Computed values

gas-phase reaction SiI3OCH(CH2N(CH3)2)(CH3) → CH3N(CH3)CH2CHCH2 + SiI3OH | transition-state theory on ωB97M(2)//PBE0-D3(BJ) with Lindemann falloff (remark: the same calculation in ωB97M-V missed its lab check on main-group rates) | common logarithm of the gas-phase rate coefficient in s⁻¹ at 300 °C, N₂ pressure 100 Pa -6.4
a-TiO₂ with an OH site density of 4.1 sites/nm², reaction O-H* + Ru(EtCp)2 → O-Ru(EtCp)* + EtCpH (Ru(EtCp)2 = bis(ethylcyclopentadienyl)ruthenium) at a full inhibitor layer of 3-hexyne (bound by hexyne + H* → C6H11*; 2.7 per nm²), less one molecule per cell,, surface cell area 1.46 nm², p = 10 Pa | transition-state theory on HSE06-D3(BJ)//r2SCAN+rVV10 (remark: not checked against measurements; an unconfirmed saddle; one patch of a glass that a learned potential made; with estimated vibrations) | activation energy of the reaction from the adsorbed state, from the local Arrhenius slope at 250 °C 2.49 eV | log10 k_fwd (k_fwd in s⁻¹, adsorbed reactant) at 250 °C -11.3 | log10 of the backward rate constant (s⁻¹) at 250 °C 1.6 | decadic logarithm of the reaction probability per incident molecule at 250 °C -19.3
P_In point defect close to the HfO₂/InP(001) interface, In-terminated on the InP side, 3.6 Å into the InP from interface 1, the upper cation-terminated (001) face of InP against HfO2, at a site bonded to 4 P, Fermi level at the VBM of InP, against black P and tetragonal In | HSE06 (remark: one site in one model; a hybrid's energy for a metal is a doubtful reference; not checked against measurements) | defect formation energy E_f for q = 0 2.55 eV
a-In–Ga–Zn–O with cation ratio In:Ga:Zn = 2:2:1, O atom (bonded to 1 In and 2 Ga at 1.84 to 2.24 Å), defect-free, melt-quenched sample 8 | LAK on r2SCAN geometries (remark: such values missed their lab check; a learned potential made the glass) | C_Q (e²qQ/h) of ¹⁷O -4.40 MHz
H-covered Si(001)-2×1, reaction Si3H8(g) + H* → Si2H5* + SiH4(g) (exchange with a surface group; the molecule's Si atom gives one of its own H atoms to the leaving group, and takes the surface's) at a surface Ge atom next to Si, 2.36 nm² cell | transition-state theory on RPBE//r2SCAN+rVV10 (remark: not checked against measurements) | log10 of the number of barrier crossings per second per free site from the gas at 1 Torr, 400 °C -14.3 | log10 of the number of barrier crossings per second per free site from the gas at 1 Torr, 600 °C -10.7 | log10 of the number of barrier crossings per second per free site from the gas at 1 Torr, 800 °C -8.3 | log10 of the number of barrier crossings per second per free site from the gas at 1 Torr, 1000 °C -6.7
surface reaction NH₃_ads → NH₂_ads + H_ads on Mo(110) with 1.1 × 10¹⁴ cm⁻² of preadsorbed C₆H₆, 1.75 nm² surface supercell | harmonic transition-state theory on optB88-vdW//rev-vdW-DF2 (remark: the same calculation in rev-vdW-DF2 missed its lab check on clean surfaces' barriers) | base-10 logarithm of the forward reaction rate constant in s⁻¹ at 200 °C 5.2 | base-10 logarithm of the forward reaction rate constant in s⁻¹ at 300 °C 6.4 | base-10 logarithm of the forward reaction rate constant in s⁻¹ at 400 °C 7.3 | lg(k_rev/s⁻¹) at 300 °C, site-normalised, unit coverages -1.4
aqueous cleavage of the Al-O bond of [Al(OH)3-OSi(OH)3]⁻ (a cluster model of a silicate of Al) by water, hydrolytic cleavage in neat water with 3 additional explicit waters | LC-ωPBE-D3(BJ)/SMD//B3LYP-D4 (remark: this method missed its lab check; includes the metal's uptake of water; the metal may hold too few waters; forms with a further bridge, which can be much lower, were left out) | ΔGRC relative to isolated reactants (T = 25 °C) 0.6 kJ/mol | Gibbs energy of the transition state relative to the separated reactants (Al-O breaks and 2 H transfers, 25 °C) 67.4 kJ/mol | product-complex free energy at 25 °C, referenced to the free reactants 18.5 kJ/mol
gas-phase oxidative addition Rh(C2H4)2(acac) + H2O → RhH(C2H4)2(acac)(OH), acac: acetylacetonate | r2SCAN-D4//ωB97X-D3(BJ) (remark: the same calculation in ωB97M-V missed its lab check on activation energies) | activation enthalpy at 298 K relative to the separated reactants on the singlet surface 137.6 kJ/mol
aqueous cleavage of the Zn-O bond of Zn(OH)(H2O)2-OSn(OH)3 (a cluster model of an oxide of In, Ga, Zn or Sn, such as IGZO or ITO) by F⁻, 3 additional explicit H₂O, etchant at 1 mol L⁻¹, path starting with binding of the new group at the metal center | LC-ωPBE-D3(BJ)/SMD//B3LYP-D4 (remark: this method missed its lab check; includes the metal's uptake of water; the metal may hold too few waters; forms with a further bridge, which can be much lower, were left out) | ΔGRC relative to isolated reactants (T = 25 °C) -62.2 kJ/mol | activation free energy from the separated reactants to the first transition state (Zn–F bond formation) at 25 °C -35.6 kJ/mol | free energy at 25 °C of the intermediate with the bond unbroken and a new non-aqua ligand on the metal centre, relative to the isolated reactants -88.4 kJ/mol | free energy of the second transition state (Zn–O bond breaking) relative to the isolated reactants at 25 °C -50.8 kJ/mol | product-complex free energy at 25 °C, referenced to the free reactants -73.2 kJ/mol
Si(CH₃)(OH) adsorbate on Ru(0001) | optB88-vdW//rev-vdW-DF2 (remark: the same calculation in rev-vdW-DF2 missed its lab check) | formation energy relative to CH₄(g), SiH₄(g), H₂O(g) and H₂(g) -2.23 eV
reactant complex of the gas-phase oxidative addition Rh(MeCp) + SiH2Cl2 → Rh(SiH2Cl)(MeCp)Cl, spin multiplicity 3 | ωB97M-V//ωB97X-D3(BJ) (remark: not checked against measurements) | enthalpy change from the free reactants at 298 K -127.7 kJ/mol
the (21-34) twin boundary in hcp Zr | RPBE (remark: the same calculation in r2SCAN missed its lab check; may depend on the cell's size; the boundary is a wide layer) | grain-boundary energy, γGB 0.627 J/m^2
amorphous In-Ga-Zn oxide (In:Ga:Zn = 1:3:2), O atom (neighbours Ga at 1.84 Å (which has 4 O), Ga at 1.86 Å (5 O), Zn at 1.91 Å (5 O)), defect-free, quenched sample 3, 1 eV broadening, energy scale calibrated to ZnO's measured peak | r2SCAN with half a core hole (remark: such values missed their lab check; a learned potential made the glass) | E_onset (O K-edge, σ = 0.25 Mb) 532.31 eV | centroid energy of the O K-edge absorption spectrum between 528 and 548 eV 539.45 eV | O K-edge XANES peak energy (peak 1 of 3) 535.7 eV | E_peak (O K-edge XAS, 2nd of 3 peaks) 539.9 eV | hν at O K-edge XAS peak 3 of 3 545.8 eV
HexSH adsorbed on bare W(110), coverage 0.88 per nm², intact | vdW-DF2 (remark: at best metastable, as a reacted form is lower in r2SCAN+rVV10) | shortest adsorbate–surface S–W distance 2.54 Å
pristine Cu(111), surface Cu atom (bonded to 9 Cu, and to O of the adsorbate; level with the adsorbate-free surface's top heavy atom) beside reacted POCl3 (split into Cl2OP (on Cu) and Cl (on Cu)), at a coverage of 1.14/nm² | r2SCAN on r2SCAN+rVV10 geometries (remark: other products may be lower) | Cu Bader charge (ground state) 0.19 e | Bader atomic charge q(Cu) in the core-hole final state, hole charge counted 0.69 e
the reaction TiI3* → TiI2* + I* on Si/Ti-terminated Ti5Si3(0001) | rev-vdW-DF2 (remark: this method puts whole depositions too far uphill; the program warned about an electronic state) | reaction energy at infinite separation of the adsorbed species -0.57 eV
bare Co(0001), surface Co atom (bonded to 9 Co, and to 2 C and O of the adsorbate; 0.1 Å above the adsorbate-free surface's top heavy atom) beside intact adsorbed acetylacetone (enol), coverage 1.19 per nm² | PBEsol ΔSCF on r2SCAN+rVV10 geometries (remark: its lab check passed, but had no case like this; its calibration, in a metal, may not carry over; about the mean of a spin-split line) | Co 2p3/2 core-level binding energy (CLBE, Fermi-level reference, aligned to one measured peak) 778.20 eV
gas-phase reaction CF2Cl2 → CFCl2 + F | ωB97M(2)//PBE0-D3(BJ) | bond strength as the dissociation enthalpy at T = 298 K 477.2 kJ/mol
the gas-phase oxidative addition Rh(acac)(cod) + SiH4 → RhH(SiH3)(acac)(cod), acac: acetylacetonate, cod: 1,5-cyclooctadiene | ωB97M-V//ωB97X-D3(BJ) | κ_Eckart (highest TS, 100 °C) 1 | κ_Eckart (highest TS, 200 °C) 1 | κ_Eckart (highest TS, 300 °C) 1 | κ_Eckart (highest TS, 400 °C) 1
tetragonal ZrO₂:La,Nb (P42/nmc, 12.5% La and 12.5% Nb relative to all cations), relaxed lattice parameters and positions (zero stress), one Zr₂₄La₄Nb₄O₆₄ SQS, no configurational averaging | r2SCAN+rVV10 (remark: the tetragonal cell is distorted, and is tetragonal only on average) | average dynamical charge of La, Born (transverse) 4.31 e | average dynamical charge of Zr, Born (transverse) 5.47 e | average dynamical charge of Nb, Born (transverse) 5.98 e | average dynamical charge of O, Born (transverse) -2.70 e
zinc-blende gallium arsenide, Fᵢ, -1 charge state, 1 × 10²⁰ defects per cm³, excluding phonon scattering by free carriers | r2SCAN + T-matrix and Boltzmann transport (remark: this method missed its lab check on dopants that give free carriers; the defect's scattering is probably a little low) | κL at 200 K 33.0 W/(m K) | κL at 400 K 19.1 W/(m K) | κL at 600 K 13.5 W/(m K)
adsorbate-free (111) surface of CoSi₂ with Si/Co/Si as its top three atomic layers, surface Si atom (bonded to 3 Co and 3 Si, and to Cl of the adsorbate; 0.2 Å below the adsorbate-free surface's top heavy atom) beside reacted ClF3 (split into Cl (on Si) and 3 × F (on Si)), at a coverage of 0.91/nm² | r2SCAN+rVV10 (remark: other products may be lower) | shortest Si–Co bond length 2.37 Å | longest Si-Co bond distance 2.38 Å | shortest Si–Si bond length 2.50 Å | longest Si–Si bond length 2.55 Å | distance from surface Si to the bonded Cl atom of the adsorbate 2.06 Å
Si(111) with singly terminated top-layer atoms (5.2 per nm² carrying F instead of H, any others keeping H), recoil ejection of SiF from the surface, COM kick to SiF along the outward normal, 3 Si-Si bonds to slab, group's Si at depth 1.62 Å from topmost atom, A_cell = 1.15 nm², T = 0 K | r2SCAN | mean length of its Si-Si bonds to the surface (before the kick) 2.35 Å | Si-F bond length within the group (before the kick) 1.62 Å | net Bader charge on the group before the kick -0.18 e
beta-Si3N4 [P63/m], As on Si's site, net spin 1 μB at charge -2 and 0 μB at charge -3 | r2SCAN (remark: it has rearranged away from the named sites; one charge is never the lowest (negative U)) | mass-weighted displacement ΔQ between charge states -2 and -3 2.69 amu^½ Å | maximum atomic displacement between charge states -2 and -3 0.26 Å
solid Sr(C5Me5)2(C4H10O) (C4H10O has SMILES CCOCC), molecular crystal, space group P212121, 4 formula units per primitive cell, an ordered model of a disordered crystal | rev-vdW-DF2 | ρ 1.235 g/cm³ | smallest unit cell dimension 8.352 Å | length of the second-longest crystallographic axis 15.103 Å | longest unit-cell edge 18.425 Å
SrCa₂In₂Ge [Cmcm, no. 63], r²SCAN geometry, a < b < c setting | r2SCAN + Boltzmann transport with a constant mean free path (remark: this method missed its lab check; so anisotropic that a polycrystal's value can lie far from the mean) | low-field Hall coefficient R0 for H ∥ a at T = 295 K 52.4 ×10⁻¹⁰ m³/C | ordinary RH at 295 K (H ∥ b, low-field limit, negative if electron-like) -3.24 ×10⁻¹⁰ m³/C | low-field ordinary Hall coefficient RH at 295 K for B ∥ c -6.76 ×10⁻¹⁰ m³/C | orientation-averaged normal Hall coefficient at 295 K (low field, negative for n-type conduction) 14.1 ×10⁻¹⁰ m³/C
gaseous cymene, cymene: p-cymene | PBE0-D3(BJ) | smallest C-H internuclear separation 1.080 Å | longest C-H bond length 1.09 Å | smallest C-C internuclear separation 1.380 Å | d_max(C-C) 1.52 Å
a-SiO₂ with an OH site density of 4.1 sites/nm², reaction O-[C3H9Si]* + MoO2Cl2 → O-MoOCl2(O[C3H9Si])* at a full inhibitor layer of (dimethylamino)trimethylsilane (bound by SiMe3(NMe2) + H* → SiC3H9* + C2H7N; 2.8 per nm²), 1.45 nm² surface unit cell | HSE06-D3(BJ)//r2SCAN+rVV10 (remark: not checked against measurements; an unconfirmed saddle; one patch of a glass that a learned potential made; the slab has a lower form) | transition-state energy referenced to the reactants at infinite separation 1.00 eV | Ea from the adsorbed state 1.59 eV
a-In–Ga–Zn–O with cation ratio In:Ga:Zn = 5:1:3, Zn atom (bonded to 4 O; 3.53 Å from the defect) at an O vacancy holding one H (charge +1; as H on metal; the missing O was bonded to 1 Ga and 2 Zn; nearest metals Ga at 1.9 Å, Zn at 2.0 Å, Zn at 2.3 Å, In at 3.0 Å and Ga at 3.4 Å) | r2SCAN (remark: such values missed their lab check; a learned potential made the glass) | ⁶⁷Zn NMR quadrupolar coupling parameter C_Q 40.1 MHz | asymmetry parameter η of the electric field gradient tensor 0.41
first transition state for Si-O bond breaking in aqueous etching of SiO₂ (cluster model Si(OSiH₃)₂(OCH₃)-OSiH₃, H2O attack assisted by H₃PO₄), 3 further explicit waters, etchant at 1 mol/L, associative path; at this point: Si-O forms | B3LYP-D4/C-PCM | internuclear distance of the scissile Si–O bond to the leaving group 1.677 Å | imag. freq. (abs. value) 100 cm-1 | r(Si–O, forming) 2.342 Å | angle of the bond being formed to the leaving-group bond 179 deg
SiHCl₃* -> SiHCl₂* + Cl* on PtSi(011) with Si termination, in the b < a < c setting | harmonic transition-state theory on rev-vdW-DF2 (remark: this method missed its lab check on barriers; the saddle is mainly another motion than the bond's breaking) | base-10 logarithm of the forward reaction rate constant in s⁻¹ at 200 °C 7.3 | base-10 logarithm of the forward reaction rate constant in s⁻¹ at 300 °C 8.2 | base-10 logarithm of the forward reaction rate constant in s⁻¹ at 400 °C 8.8 | lg(k_rev/s⁻¹) at 300 °C, site-normalised, unit coverages -3.6 | log10 γ at 300 °C, γ = reaction probability per gas-surface collision -4.8
Al₂O₃ (amorphous, 7.2 surface OH per nm²), S atom (in F2S; bonded to 2 F, and to O of the surface) of reacted SF4 (split into F2OS (with O from the slab, with no bond to the surface), HF (with H from the slab, with no bond to the surface) and F (on Al)), at a coverage of 0.90/nm² | PBEsol ΔSCF on r2SCAN+rVV10 geometries (remark: not checked against measurements; one small patch, and a learned potential made the glass; the surface is metastable, as it has a lower form; other products may be lower; less sure, as electrons probably drifted into a level that the hole pulls down) | S 2p3/2 core-level shift with respect to S bound to 4 F atoms in gaseous SF₄ -3.37 eV